With RPBE//rev-vdW-DF2, we obtain for Al(C2H5)2I on the (001) face of Al/Cu-terminated η2-CuAl in the b < c < a setting (remark: the same calculation in rev-vdW-DF2 missed its lab check on binding energies) a harmonic ΔG_ads at 200 °C, 10 Pa of 0.71 eV, a harmonic ΔG_ads at 300 °C, 10 Pa of 1.00 eV and a harmonic ΔG_ads at 400 °C, 10 Pa of 1.28 eV.